Simulation summary

inverse perovskite Ti$_3$AlN (r2SCAN-relaxed structure) was studied in HSE06 (remark: the lattice has imaginary phonons at 295 K in one or more functionals), where its mean Fermi velocity equals 2.57 ×10⁵ m/s.
the aqueous cleavage of the Si-N bond of Si(OH)2-NH in the ring Si(OH)2NH(SiH2NH)3 (a cluster model of silicon nitride) by HF with H3O⁺ (with 3 extra water molecules treated explicitly, 1 mol L⁻¹ preassembled etchant, via an associative pathway) was studied in ωB97M-V/SMD//B3LYP-D4 (remark: this method missed its lab check), where its electronic energy of the reactant complex relative to the separated reactants equals -65.2 kJ/mol, its electronic energy of the first transition state relative to the separated reactants (Si-F forms and H transfer) equals -53.6 kJ/mol, its electronic energy of the intermediate relative to the separated reactants (adduct) equals -109.1 kJ/mol, its electronic energy of the second transition state relative to the separated reactants (Si-N breaks) equals -82.9 kJ/mol and its electronic energy of the product complex relative to the separated reactants equals -140.7 kJ/mol.
Within LAK + defect scattering theory, an interstitial gallium atom (Ga$_{\mathrm{i}}$) in cobalt disilicide (space group Fm-3m) (remark: not checked against measurements; may not be converged with the cell's size) is found to have a residual resistivity in the dilute limit of 4.91 μΩ cm per at.%.
Copper substituting for titanium (CuTi) in anatase (titanium dioxide) (charge +2, spin 5/2, about Cs symmetry, nucleus: Cu with 6 O at 1.93 to 2.01 Å, part of the defect and with the most spin) was studied in DD-PBE0 on HSE06 geometries (remark: transition-metal guests' couplings missed their lab check; a lower, rearranged state exists; much of the isotropic part may be the PAW potential's error; the orbital term is left out, and may be large), where its isotropic ⁶³Cu hyperfine coupling a equals -129 MHz.